DFT results

formula, system, functional, remark, result
gaseous GaHBr2⁻, "doublet, anion of: dibromohydridogallium", ωB97X-D3(BJ), -, Hirshfeld charge on the Ga atom 0.01 e; Hirshfeld charge on the H atom -0.18 e; Hirshfeld charge on each Br atom -0.41 e; Hirshfeld spin population on the Ga atom 0.70; Hirshfeld spin population on the H atom 0.11; Hirshfeld spin population on each Br atom 0.10
gaseous GaMeF⁺, "singlet, cation of: fluoro(methyl)gallium", ωB97X-D3(BJ), -, Hirshfeld charge on the Ga atom 1.02 e; Hirshfeld charge on the methyl ligand 0.18 e; Hirshfeld charge on the F atom -0.20 e
gaseous Ga(AsH3)⁻, "triplet, anion of: (arsine)gallium", ωB97X-D3(BJ), -, Hirshfeld charge on the Ga atom -0.78 e; Hirshfeld charge on the arsine ligand -0.22 e; Hirshfeld spin population on the Ga atom 1.52; Hirshfeld spin population on the arsine ligand 0.47
gaseous GaMe2(OtBu)⁻, "doublet, anion of: (tert-butoxo)dimethylgallium", ωB97X-D3(BJ), the ion is at best metastable, Hirshfeld charge on the Ga atom 0.14 e; least positive Hirshfeld charge on one methyl ligand -0.33 e; most positive Hirshfeld charge on one methyl ligand -0.32 e; Hirshfeld charge on the tert-butoxo ligand -0.49 e; Hirshfeld spin population on the Ga atom 0.67; Hirshfeld spin population on each methyl ligand 0.1
gaseous GaCl3(NCMe)⁺, "doublet, cation of: (acetonitrile)trichlorogallium", ωB97X-D3(BJ), -, Hirshfeld charge on the Ga atom 0.55 e; least positive Hirshfeld charge on one Cl atom -0.11 e; most positive Hirshfeld charge on one Cl atom 0.06 e; Hirshfeld charge on the acetonitrile ligand 0.43 e; Hirshfeld spin population on the Ga atom 0.01; lowest Hirshfeld spin population on one Cl atom 0.00
gaseous GaBrI, name: bromoiodogallium, ωB97X-D3(BJ), -, Hirshfeld charge on the Ga atom 0.32 e; Hirshfeld charge on the Br atom -0.19 e; Hirshfeld charge on the I atom -0.13 e; Hirshfeld spin population on the Ga atom 0.61; Hirshfeld spin population on the Br atom 0.16; Hirshfeld spin population on the I atom 0.23
gaseous Ga(O2CH)3, name: tris(formato)gallium, ωB97X-D3(BJ), -, Hirshfeld charge on the Ga atom 0.60 e; Hirshfeld charge on each formato ligand -0.20 e
gaseous GaMe2(hfac), name: (hexafluoroacetylacetonato)dimethylgallium, ωB97X-D3(BJ), -, Hirshfeld charge on the Ga atom 0.51 e; Hirshfeld charge on each methyl ligand -0.14 e; Hirshfeld charge on the hexafluoroacetylacetonato ligand -0.23 e